Q: What does a learned potential, harmonic, on a structure that the potential relaxed and DFT didn't give for the potassium sodium beryllium fluoride KNa<sub>2</sub>BeF<sub>5</sub> (No. 140) (element: Na)?
A: The lowest zone-center optical phonon frequency (MLIP, imaginary shown as negative) is 61 cm^-1, the MLIP highest zone-center phonon frequency without the non-analytical correction is 877 cm^-1, the MLIP-predicted frequency of the softest cell-doubling mode (negative for an unstable mode) is 17 cm^-1, the most negative phonon frequency (MLIP, 0 if no imaginary modes) is 0 cm^-1, the upper limit of the phonon spectrum predicted by an ML potential is 945 cm^-1 and the first moment of the normalised phonon DOS from a machine-learned potential is 290 cm^-1.

Task: estimate the r²SCAN+rVV10 result for Pb<sub>2</sub>Sr<sub>2</sub>BrCl<sub>7</sub> (No. 6).
Answer: magnetic moment per atom 0.00 Bohr magnetons per atom